Simulation summary

In experiments on ScSi (Cmcm), the resistivity is 30 μΩ cm (293 K).
Q: What does DFT (PBEsol) give for CrB-type scandium monosilicide?
A: The electron-phonon resistivity at 300 K is 17 μΩ·cm.

Task: estimate the DFT (r2SCAN) result for trigonal Nb5Sc4C4N5 (P-3m1).
Answer: electron-phonon resistivity at 300 K 74 μΩ·cm